r2SCAN+rVV10 run on KCl(001) covered by Cu3Au(111) finished: film–substrate separation = 2.86 angstrom
r2SCAN+rVV10 run on Im-3m Ta(110) on P31c Si3N4(10-10) finished: minimum atom–atom distance between film and substrate = 2.14 angstrom, interface dipole Δ = -0.718 eV
r2SCAN+rVV10 with HSE06 band edges run on Pnnm PtO2(100) grown on Fdd2 Ba3P4(100) finished: valence band offset ΔE_v (positive if lower in Ba3P4) = -1.05 eV, conduction band offset ΔE_c (positive if lower in Ba3P4) = -0.00866 eV
r2SCAN+rVV10 with HSE06 band edges run on Fm-3m Co(100) contact to Fm-3m MnSe(100) (remark: this method failed a lab check: a barrier's change between two metals on one substrate) finished: φ_Bn = 1.07 eV, φ_Bp = 1.13 eV